Simulation summary

CdMg3S2Te2 [No. 6], (001) in-plane biaxial strain of -1.5% by DFT-HSE06 -> calculated lowest direct band-gap energy E_dir 1.805 eV
rock-salt ZnO [Fm-3m], -0.75% uniaxial strain along [001] by GW (G0W0 from HSE06) -> calculated lowest direct band-gap energy E_dir 4.377 eV [measured: unstrained ZnO (wurtzite, P63mc): band gap = 3.37 eV]